Computed values

With r2SCAN, we obtain for a neutral W-on-Rh antisite defect (WRh) (site 1 of 2) in MgWRh<sub>6</sub> (No. 123) (periodic cell with 32 atoms) an average outward breathing displacement of the defect's nearest neighbours of 0.009 angstrom and a largest host-atom relaxation distance of 0.124 angstrom.

With r²SCAN+SOC, we obtain for the (11-20) facet of HfZr<sub>2</sub>TiN<sub>4</sub> (No. 187) (7.7 Å slab) an E<sub>vac</sub> − E<sub>F</sub> of 3.84 eV.